Computed values

Task: estimate the PBEsol at r2SCAN's lattice result for N-site P neighboring N-site P in wurtzite gallium nitride (P63mc, No. 186) (q = 0, point group Cs).
Answer: mean distance from P to 4 Ga neighbours (for the defect's P) 2.200 Å